Task: estimate the Meep, on r2SCAN result for CuTbAsH [P4/nmm].
Answer: extinction ratio of the wire grid at 365 nm 28.4 dB and WGP transmission T (λ = 365 nm) 65 %

Task: estimate the Meep, on PBEsol result for Y2CH [R-3m] (gap: HSE06, wavelength: 365, period: 100, width: 30, height: 150).
Answer: extinction ratio of the wire grid at 365 nm 22.3 dB and WGP transmission T (λ = 365 nm) 66 %

Q: What does Meep, on r2SCAN+rVV10 with the gap of HSE06 give for Ba2Mn2As2O [P63/mmc]?
A: The extinction ratio of the wire grid at 365 nm is 24.6 dB and the WGP transmission T (λ = 365 nm) is 67 %.

Task: estimate the Meep, on r2SCAN result for Sn2Sc [I41/amd].
Answer: extinction ratio of the wire grid at 365 nm 31.5 dB and WGP transmission T (λ = 365 nm) 68 %

Task: estimate the Meep, on r2SCAN result for InPr4Te3 [Pm-3m].
Answer: extinction ratio of the wire grid at 365 nm 18.1 dB and WGP transmission T (λ = 365 nm) 69 %

Task: estimate the Meep, on r2SCAN result for Mn8H5 [P-3m1].
Answer: extinction ratio of the wire grid at 365 nm 23.8 dB and WGP transmission T (λ = 365 nm) 65 %

Q: What does Meep, on r2SCAN give for Zr3Sc2Ge4 [P21/c]?
A: The extinction ratio of the wire grid at 365 nm is 29.8 dB and the WGP transmission T (λ = 365 nm) is 65 %.

Q: What does Meep, on r2SCAN+rVV10 give for La4BiTe7 [P-4m2]?
A: The extinction ratio of the wire grid at 365 nm is 27.7 dB and the WGP transmission T (λ = 365 nm) is 66 %.

Task: estimate the Meep, on r2SCAN result for Zr2O [P312].
Answer: extinction ratio of the wire grid at 365 nm 27.2 dB and WGP transmission T (λ = 365 nm) 65 %

Task: estimate the Meep, on r2SCAN result for Ti3SiN2 [P63/mmc].
Answer: extinction ratio of the wire grid at 365 nm 20.7 dB and WGP transmission T (λ = 365 nm) 64 %

Task: estimate the Meep, on r2SCAN result for ThCr2Si2-type SrPd2Sb2 [I4/mmm].
Answer: extinction ratio of the wire grid at 365 nm 17.9 dB and WGP transmission T (λ = 365 nm) 63 %

Q: What does Meep, on r2SCAN give for In6HgCs [P4/mmm]?
A: The extinction ratio of the wire grid at 365 nm is 26.4 dB and the WGP transmission T (λ = 365 nm) is 70 %.

Task: estimate the Meep, on r2SCAN result for fcc palladium.
Answer: extinction ratio of the wire grid at 365 nm 22.1 dB and WGP transmission T (λ = 365 nm) 68 %

Q: What does Meep, on r2SCAN+U with the gap of HSE06 give for MoV3O6 [R3]?
A: The extinction ratio of the wire grid at 365 nm is 7.6 dB and the WGP transmission T (λ = 365 nm) is 80 %.

Q: What does Meep, on r2SCAN give for MgCuS3 [C2/c] (gap: own, wavelength: 365, period: 100, width: 30, height: 150)?
A: The extinction ratio of the wire grid at 365 nm is 10.5 dB and the WGP transmission T (λ = 365 nm) is 76 %.

Q: What does Meep, on r2SCAN give for In2HgCu2 [P4/mbm]?
A: The extinction ratio of the wire grid at 365 nm is 20.7 dB and the WGP transmission T (λ = 365 nm) is 72 %.